DFT results

At the r2SCAN+SOC level, orthorhombic HfVPt2 in Imma (remark: doubtful: the cell and its end members may not have kept one structure) shows an energy of mixing from HfPt and VPt in the P4/nmm structure of 67.12 meV/atom.